Computed values

Formula & System & Functional & Remark & min. harmonic freq. in the band [cm^-1] & Highest harmonic frequency in the band [cm^-1] \\
\hline
otherwise H-passivated (110) surface of Si & band of the bend of SiH bonded to Ge and two Si (mixed with the bend of SiH bonded to three Si; 2 modes per cell) at the reacting site after the step Cl* + H* → HCl(g) (at two bonded surface atoms (Si-Cl and Ge-H)), cell area 1.3 nm² & r2SCAN+rVV10 & the product may have lower forms & 613 & 638 \\